First-principles data

ωB97M-V//ωB97X-D3(BJ) predicts that gaseous Sn(iPr)(NMe2) (name: (dimethylamido)(isopropyl)tin) has a change in cation energy upon geometry optimization from the neutral structure of -0.38 eV and a ΔE_relax (anion, neutral geometry → anion geometry) of -0.18 eV.
r²SCAN gives interstitial H in amorphous In-Ga-Zn oxide (In:Ga:Zn = 3:2:1) (mean over sites, Fermi level at the conduction band minimum, against ½H2) (remark: a learned potential made the glass; not checked against measurements) an energy of formation for charge state +1 of -0.96 eV and a q = -1 formation energy (hydride-only data for q = -1) of 1.39 eV.
r²SCAN predicts that carbon substituting for oxygen (C_O) in monoclinic HfO2 (O site with 4 Hf ligands, mean bond length 2.20 Å, net spin moment 1 μB when the charge is -1 and 0 μB when it is -2) (remark: one charge is never the lowest (negative U); such values missed their lab check) has a relaxation energy in charge state -1, from the equilibrium geometry of charge state -2 of 0.90 eV, a Huang–Rhys factor for lattice relaxation after the charge-state change -2 → -1, evaluated in charge state -1 of 24, an effective mode energy in charge state -1, one-dimensional -1/-2 configuration coordinate of 30 meV, a relaxation energy in charge state -2, from the equilibrium geometry of charge state -1 of 0.93 eV, a Huang–Rhys factor for lattice relaxation after the charge-state change -1 → -2, evaluated in charge state -2 of 24 and an effective mode energy in charge state -2, one-dimensional -1/-2 configuration coordinate of 31 meV.
HSE06 predicts that La on Al's site in alpha-Al2O3 [R-3c] (charge +1, spin 1/2, about C1 symmetry) has a net spin magnetization summed over all Al sites of -0.01 electrons, a net spin magnetization summed over all La sites of 0.03 electrons and a net spin magnetization summed over all O sites of 0.98 electrons.
r2SCAN+rVV10 gives Hf0.5Zr0.5O2 with the monoclinic P21/c structure, Sr acceptors on 3.12% of the cation sublattice, O-site vacancies (1.56%) providing charge compensation (polar-phase (111) in-plane lattice, ε∥ = +1%, this phase in its lowest-energy epitaxial orientation, single quasirandom Zr16Hf15SrO63 supercell) an average Bader charge of Sr of 1.59 e, an average Bader charge of Hf of 2.71 e, an average Bader charge of Zr of 2.67 e and an average Bader charge of O of -1.35 e.
r2SCAN+rVV10 gives SiH2Cl2 adsorbed on Co(0001) precovered with 1 ML H in fcc hollows (adsorbed without dissociation, 1.19/nm²) (remark: not checked against measurements) an adsorbate binding energy Eb (more negative = stronger binding) of -0.36 eV.
rev-vdW-DF2 gives the reaction CH3CH2CH2CH3* → CH3CH2CH2CH2* + H* on Ni/Si-terminated NiSi(111) (remark: this method missed its lab check) a forward activation barrier from the adsorbed reactant of 1.25 eV and an apparent activation energy relative to the gas-phase reactant of 0.82 eV.
TASK gives V_O defect in the interface region of a-Al2O3 on a-InGa3Zn2O8 (a-InGa3Zn2O8 side, 1.1 Å from interface 1, local coordination 2 Ga + 1 In) (remark: one site in one model; one charge is only metastable; the glass itself may hold the carrier; a lower structure may be missing; the same calculation in HSE06 missed its lab check) an Et − Ev (+2/0), a-InGa3Zn2O8 of 2.79 eV.